According to r2SCAN+U ΔSCF, NaLi3I4 (space group Pm-3m) has a Eu(II) luminescence Stokes shift of 0.09 eV and a Eu(II) 5d level depth ΔE below the host CB edge of 1.40 eV.

According to r2SCAN+U ΔSCF, CsBaBr3 (space group R3c) has a Eu(II) luminescence Stokes shift of 0.29 eV and a Eu(II) 5d level depth ΔE below the host CB edge of 0.83 eV.

At the r2SCAN+U ΔSCF level, KLiSiF6 (space group F-43m) shows a Eu(II) luminescence Stokes shift of 0.44 eV and a Eu(II) 5d level depth ΔE below the host CB edge of 1.06 eV.

According to r2SCAN+U ΔSCF, NaLiS (space group P4/nmm) has a Eu(II) luminescence Stokes shift of 0.23 eV and a Eu(II) 5d level depth ΔE below the host CB edge of 0.75 eV.